First-principles data

We ran r2SCAN on MgSr₂Ge₂O₇ (space group P4̄2₁m, tetragonal) and found that its fixed-lattice el-ph contribution to dE_g/dT at room temperature is -1.28 meV/K, its zero-point vibrational correction to the bandgap without lattice expansion is -712 meV and its constant-volume vibrational band-gap renormalisation at room temperature is -957 meV.